rev-vdW-DF2//r2SCAN+rVV10 gives the etch step (*Ge)(*Si)(*SiF)GeF + HF(g) → (*Ge)(*Si)GeF2 + *SiHF (HF breaking the Ge-Si dimer bond) on F/Si0.5Ge0.5(100)-(2×1) at a coverage of one F on each dimer atom (at the Ge that starts bonded to F at 1.75, Si at 2.40, Si at 2.47 and Ge at 2.44 Å, whose 2.47 Å bond breaks, 1.22 nm² cell) (remark: r2SCAN+rVV10 missed its lab check on barriers; one random arrangement of the alloy) a ΔE‡ relative to the adsorbed reactants of 1.55 eV, a ΔE‡ measured from the separated reactants of 1.04 eV and a reverse barrier height of 1.76 eV.

ωB97M-V//r2SCAN+rVV10 with a CCSD(T) cluster correction predicts that the reaction H(g) + F* → HF(g) (abstraction by a radical) at a surface Si atom on otherwise H-saturated 4H-SiC(11-20) (a neighbouring C bears H, 1.07 nm² cell) (remark: r2SCAN+rVV10 missed its lab check on barriers; a barrierless path may exist; a lower path may exist) has a forward reaction barrier from the adsorbed state of 2.03 eV, an apparent barrier referenced to separated reactants of 2.06 eV, an activation energy of the reverse reaction starting from the adsorbed products of 1.49 eV and an energetic span of the reaction path, desorption included (largest rise from any state to a later one) of 2.06 eV.

HSE06-D3(BJ)//r2SCAN+rVV10 gives the etch step (*O)2SiF2 + CF3(g) → (*O)SiF2(CF3) + *O• (CF3• breaking the Si-O back bond, from the Si side) on α-quartz SiO2(0001) with 9.7 F per nm² (1.44 nm² cell) (remark: this method missed its lab check on barriers; semilocal DFT tends to lower or remove radicals' barriers) an intrinsic barrier from the adsorbed state of 2.91 eV, an energy of the TS referenced to the separated reactants of 2.80 eV, an activation energy of the reverse reaction of 0.17 eV and an overall energy barrier (largest energy rise from any state to any later state) of 2.91 eV.

HSE06-D3(BJ)//r2SCAN+rVV10 with a ωB97M-V cluster correction gives the etch step (*Ge)SiH2(OH) + HF(g) + H2O(g) → *GeH + H2O(g) + SiH2F(OH)(g) (HF breaking the last Si-Ge back bond, with H2O as the proton's relay) on Ge(111), with one H on each top Ge atom (1.25 nm² cell) (remark: r2SCAN+rVV10 missed its lab check on barriers) a ΔE‡ relative to the adsorbed reactants of 1.05 eV, a ΔE‡ measured from the separated reactants of 0.20 eV and a reverse barrier height measured from the adsorbed product state of 1.76 eV.

r2SCAN on r2SCAN+rVV10 geometries gives the reaction Si-O + HF → Si-F + H-O of one molecule with one Si-O bond in amorphous phase of La2Si2O7 (at one 1.61 Å bond picked for a low transition state, with the attacked Si bonded to 4 O, and the leaving O to 1 Si and 2 La at angles of 121° and 125° to the bond) (remark: barely checked against measurements; a learned potential made the glass; other bonds change too; probably about 0.2 eV too low, to judge by coupled cluster on molecules; the search is unsure in glasses with a metal; includes the molecule's move from another atom, where it may react more easily; next to no barrier is left with zero-point energy; the attacked bond doesn't fully break) an activation energy relative to the molecule's lowest-energy state next to the bond of 0.02 eV.

r2SCAN+rVV10 gives the etch step HBr(g) → Br (on 1 Al) + H (on 1 O), with the surface's O-Al and O-Al formed (HBr splitting its H-Br bond, starting over Al and O) on bare α-Al2O3(0001) (1.37 nm² cell) (remark: not checked against measurements; no saddle was found) a transition-state energy relative to the initial state of the path of 0.00 eV.

PBE0-D3(BJ) on r2SCAN+rVV10 geometries predicts that the reaction Zn-O + H2O → Zn-OH + H-O of one molecule with one Zn-O bond in amorphous phase of ZnSnO3 (at one 1.99 Å bond picked as typical, with the attacked Zn bonded to 4 O, and the leaving O to 4 Zn at angles of 90°, 109° and 113° to the bond) (remark: barely checked against measurements; a learned potential made the glass; other bonds change too; probably about 0.2 eV too low, to judge by coupled cluster on molecules; the search is unsure in glasses with a metal; includes the molecule's move from another atom, where it may react more easily) has an activation energy relative to the molecule's lowest-energy state next to the bond of 1.98 eV.

HSE06-D3(BJ)//r2SCAN+rVV10 gives the reaction O-H* + O-ZrBr3* → (O)2ZrBr2* + HBr (later ligand exchange; following O-H* + ZrBr4 → O-ZrBr3* + HBr; the grafted Zr is bonded to two O and one OH of the surface) on hydroxylated monoclinic ZrO2(-111), with 4.5 bridging OH per nm² (1.33 nm² cell) (remark: r2SCAN+rVV10 missed its lab check on barriers; may be largely strain; the saddle may be that of another motion) an activation energy from an intermediate of 2.07 eV, an activation energy of the reverse reaction starting from an intermediate of 1.60 eV and an energetic span of the reaction path, desorption included (largest rise from any state to a later one) of 2.57 eV.

rev-vdW-DF2//r2SCAN+rVV10 predicts that the reaction O-H* + SiCl4 → O-SiCl3* + HCl (first ligand exchange) on hexagonal (wurtzite) ZnO(0001), hydroxylated with 5.6 bridging OH per nm² (1.08 nm² cell) (remark: r2SCAN+rVV10 missed its lab check on barriers; the polar slab has an unscreened field; the products lie above the transition state; the saddle covers only part of the step) has a barrier height ΔE‡ referenced to the adsorbed reactant state of 0.48 eV and an E(TS) − E(separated reactants) of -1.14 eV.

PBE0-D3(BJ) on r2SCAN+rVV10 geometries predicts that the reaction Si-H + H2S → Si-SH + H2 of one molecule with one Si-H bond in hydrogenated amorphous silicon carbide (SiC:H) with 42% H (modelled as Si40C44H60) (at the bond with the lowest transition state found) (remark: barely checked against measurements; the glass is a bond-switching model; probably about 0.2 eV too low, to judge by coupled cluster on molecules) has an activation energy relative to the molecule's lowest-energy state next to the bond of 1.54 eV.

rev-vdW-DF2//r2SCAN+rVV10 gives the reaction CH3* → CH2* + H* (decomposition of an adsorbed fragment; the group's H moves to a surface As atom that is bonded to its site, and its C atom bonds to a surface In atom that is two bonds from its site) at two bonded surface atoms (In-CH3 and As-H) on otherwise clean InAs(110) (1.57 nm² cell) (remark: r2SCAN+rVV10 missed its lab check on barriers) a forward activation energy of 3.14 eV and an activation energy of the reverse reaction of 1.37 eV.

rev-vdW-DF2 on r2SCAN+rVV10 geometries predicts that the reaction Ta-N + NH3 → Ta-NH2 + H-N of one molecule with one Ta-N bond in amorphous phase of Ta3N5 (at one 2.06 Å bond picked as typical, with the attacked Ta bonded to 5 N, and the leaving N to 4 Ta at angles of 100°, 112° and 134° to the bond) (remark: barely checked against measurements; a learned potential made the glass; other bonds change too; probably about 0.2 eV too low, to judge by coupled cluster on molecules; the search is unsure in glasses with a metal; includes the molecule's move from another atom, where it may react more easily; the attacked bond doesn't fully break) has an activation energy relative to the molecule's lowest-energy state next to the bond of 1.52 eV.

PBE0-D3(BJ) on r2SCAN+rVV10 geometries gives the reaction Si-O + H2 → Si-H + H-O of one molecule with one Si-O bond in amorphous phase of MgSiO3 (at one 1.56 Å bond picked for a low transition state, with the attacked Si bonded to 4 O, and the leaving O to 1 Si and 1 Mg at an angle of 144° to the bond) (remark: barely checked against measurements; a learned potential made the glass; probably about 0.2 eV too low, to judge by coupled cluster on molecules; the search is unsure in glasses with a metal; includes the molecule's move from another atom, where it may react more easily; the attacked bond doesn't fully break) an activation energy relative to the molecule's lowest-energy state next to the bond of 1.72 eV.

RPBE//r2SCAN+rVV10 gives the reaction P(SiH3)3(g) → P(SiH3)2* + SiH3* (dissociative adsorption) at the two atoms of one dimer (bare Si and bare Si) on otherwise Cl-covered Si(001)-2×1 (2.36 nm² cell) (remark: r2SCAN+rVV10 missed its lab check on barriers) a barrier height ΔE‡ referenced to the adsorbed reactant state of 0.20 eV, an E(TS) − E(separated reactants) of 0.38 eV, an activation barrier for the reverse reaction of 0.83 eV and an overall activation energy (maximum energy increase from any state to any later state) of 0.38 eV.

RPBE//r2SCAN+rVV10 predicts that the reaction Ti(OiPr)4 → Ti(OiPr)3* + OiPr* (dissociative adsorption) on TiN(100) surface, no adsorbates or surface termination groups (1.16 nm² cell) (remark: r2SCAN+rVV10 missed its lab check on barriers; a structure isn't fully relaxed; crowded by its periodic images) has a forward reaction barrier from the adsorbed state of 1.56 eV, an apparent barrier referenced to separated reactants of 1.59 eV, an activation energy of the reverse reaction of 0.42 eV and an overall activation energy, largest rise from any state to a later one of 1.59 eV.

RPBE//r2SCAN+rVV10 predicts that the reaction C(CH3)3* → H* + CH2C(CH3)2(g) (β-hydride elimination; the group's β H atom goes to the In atom that bore the alkyl) at two bonded surface atoms (In-C(CH3)3 and bare P) on otherwise clean InP(111)A with the 2×2 reconstruction (1.80 nm² cell) (remark: not checked against measurements; the saddle covers only part of the step) has an activation barrier, largest rise from a minimum to a saddle of 1.24 eV and an activation energy of the reverse reaction starting from the adsorbed products of 0.64 eV.

RPBE//r2SCAN+rVV10 gives the reaction Br* + H* → HBr(g) (recombinative desorption) at the two atoms of one dimer (C-Br and C-H) on diamond(001) (2×1), H-covered apart from the site (1.01 nm² cell) (remark: r2SCAN+rVV10 missed its lab check on barriers; a higher saddle may lie on the way; a lower path may exist; the products lie above the transition state; the saddle covers only part of the step; the saddle may be that of another motion; the surface rearranged as it relaxed) a forward activation energy of 2.29 eV and an energetic span of the reaction path, desorption included (largest rise from any state to a later one) of 2.41 eV.

ωB97M-V//r2SCAN+rVV10 predicts that the ligand transfer F* + SiCl4 → Cl* + SiFCl3, which hands Cl to a top Ga atom (originally bonded to 3 N and 3 F) on GaN(0001):F (3 F per 4 top Ga) (1.40 nm² cell) (remark: r2SCAN+rVV10 missed its lab check on barriers; a higher saddle may lie on the way; a lower path may exist; other bonds change too; the polar slab has an unscreened field) has an intrinsic barrier from the adsorbed state of 0.15 eV, an energy of the TS referenced to the separated reactants of -0.85 eV, an E_a,rev (from the adsorbed products) of 1.01 eV and an effective barrier including desorption, defined as the largest rise from any state to a later state of 1.02 eV.

rev-vdW-DF2//r2SCAN+rVV10 gives the reaction O-H* + TiCl4 → O-TiCl3* + HCl (first ligand exchange) on GaAs(110) with OH on every surface Ga and H on every surface As, one per atom (1.35 nm² cell) (remark: r2SCAN+rVV10 missed its lab check on barriers; a lower path may exist) a forward reaction barrier from the adsorbed state of 0.56 eV, an apparent barrier referenced to separated reactants of -0.40 eV, an activation energy of the reverse reaction starting from the adsorbed products of 0.48 eV and an energetic span of the reaction path, desorption included (largest rise from any state to a later one) of 0.56 eV.

RPBE//r2SCAN+rVV10 gives the ligand transfer F* + GaCl3 → Cl* + GaFCl2, which hands Cl to a top In atom (originally bonded to 3 O and 3 F) on fluorinated bixbyite In2O3(111), with 3.4 F per nm² (1.78 nm² cell) (remark: r2SCAN+rVV10 missed its lab check on barriers; a higher saddle may lie on the way; the reagent may bind far more strongly at the surface's O) an intrinsic barrier from the adsorbed state of 1.54 eV.

rev-vdW-DF2 on r2SCAN+rVV10 geometries predicts that the reaction Si-O + NH3 → Si-NH2 + H-O of one molecule with one Si-O bond in amorphous CaMgSi2O6 (mean over 3 typical bonds) (remark: barely checked against measurements; a learned potential made the glass; probably about 0.2 eV too low, to judge by coupled cluster on molecules; the search is unsure in glasses with a metal; includes the molecule's move from another atom, where it may react more easily) has an activation energy relative to the molecule's lowest-energy state next to the bond of 0.93 eV.

HSE06-D3(BJ)//r2SCAN+rVV10 with a ωB97M-V cluster correction predicts that the etch step (*N)2(*NH)SiF + FNO(g) → (*N)2SiF2 + *NH(NO) (FNO breaking the Si-N back bond (to *NH)) on Si3N4(0001) (β phase) covered by NH2 at 6.0 per nm² and NH at 6.0 per nm² (1.50 nm² cell) (remark: r2SCAN+rVV10 missed its lab check on barriers; a lower path may exist) has an intrinsic barrier from the adsorbed state of 1.61 eV, an energy of the TS referenced to the separated reactants of 1.48 eV and an activation energy of the reverse reaction of 0.67 eV.

r2SCAN+rVV10 predicts that the reaction Si-O + HF → Si-F + H-O of one molecule with one Si-O bond in amorphous Y2Si2O7 (mean over 2 typical bonds) (remark: barely checked against measurements; a learned potential made the glass; probably about 0.2 eV too low, to judge by coupled cluster on molecules; the search is unsure in glasses with a metal; many such bonds gave no path; at some sites a higher saddle may lie on the way; at some sites it includes the molecule's move from another atom, where it may react more easily; at some sites the H passes by way of another atom) has an activation energy relative to the molecule's lowest-energy state next to the bond of 1.31 eV.

r2SCAN+rVV10 gives the reaction SiH2Cl* → SiHCl* + H* (decomposition of an adsorbed fragment; the group's H moves to a surface Si atom that is three or more bonds from its site, and its Si atom bonds to a surface Si atom that is two bonds from its site) at the two atoms of one dimer (Si-SiH2Cl and Si-Cl) on otherwise clean Si(001) 2×1 surface with one P atom in the nearest equivalent outermost-layer site not bonded to the site (2.36 nm² cell) (remark: this method missed its lab check on barriers; a bare dimer is flat rather than buckled in some state; a lower path may exist; its electronic state is in doubt; the reference surface relaxed to a lower form) a forward activation energy of 1.00 eV.

RPBE//r2SCAN+rVV10 predicts that the reaction H2O(g) + H* → OH* + H2(g) (exchange with a surface group; the molecule's H atom bonds to the surface group's H atom, and the rest of the molecule stays on the surface) at a surface In atom on otherwise adsorbate-free InN(10-10) surface (1.61 nm² cell) (remark: not checked against measurements) has a forward reaction barrier from the adsorbed state of 0.81 eV, an apparent barrier referenced to separated reactants of 0.40 eV and an activation energy of the reverse reaction starting from the adsorbed products of 0.48 eV.

HSE06-D3(BJ)//r2SCAN+rVV10 gives the ligand transfer F* + AlCl(CH3)2 → CH3* + AlFCl(CH3), which hands CH3 to a top Sc atom (originally bonded to 5 F; already with 1 CH3 in place of as many F) on (100) ScF3 at the fivefold site (1.62 nm² cell) (remark: r2SCAN+rVV10 missed its lab check on barriers; a higher saddle may lie on the way; a lower path may exist; other bonds change too) an intrinsic barrier from the adsorbed state of 2.02 eV, an energy of the TS referenced to the separated reactants of -0.22 eV and an E_a,rev (from the adsorbed products) of 0.24 eV.